MgCd3SeTe3 (Pmm2), -2% uniaxial strain along [010]; r²SCAN; wavenumber of the lowest-lying optical phonon at the Brillouin zone centre (negative if imaginary) 31.74 1/cm
Hf3TaC4 (Pmmm); LAK; calculated band gap 0.00 eV
CV2 (P-3m1); PBEsol; resistivity ρ at 300 K 28.3 μΩ-cm
La2Ni2Sn (Immm), on the lattice of La2Pd2Sn; r²SCAN+rVV10+SOC; DOS within ~0.2 eV of EF 0.482 states/eV per atom